Crystal, Symmetry, Case, Method, Calculated E_gap [eV], experiment
CrAl5, "P-62m, No. 189", -, PBEsol+SOC, 0.00, -
Sr4Zr3O10, "I4/mmm, No. 139", uniaxially strained by +1% along [100], TM, 3.33, -
Pt6InSb, "P4/mmm, No. 123", at the lattice parameters of Ni6InSb, SCAN+rVV10, 0.00, -
La4Sc4Ge4CN, "Cmmm, No. 65", uniaxially strained by +1.6% along [100], r2SCAN, 0.00, -
Cr5B3, "I4/mcm, No. 140", P = 6 GPa, AM05, 0.00, "Cr5B3 (I4/mcm) at ambient pressure: band gap 0 eV (metallic, no gap)"
Pd2Au3AgIn3, "P-62m, No. 189", -, LDA, 0.00, -
Li2CdSiTe4, I-42m, -0.75% uniaxial strain along [001], LDA, 1.12, -
C6H8N8O8, C2/m, at 1.5 GPa, HSE06+D3, 1.69, -
TaMo3Ni2Co2, "Fmm2, No. 42", -, r2SCAN, 0.00, -
AgAu2Pb, "Cmc21, No. 36", at the lattice parameters of AgAu2Sn, HSE06, 0.00, -
Cd4ZnSeTe4, I-4m2, -, r2SCAN, 1.09, -
C16H10ZnN4O2, "P-1, No. 2", -, LDA, 2.51, -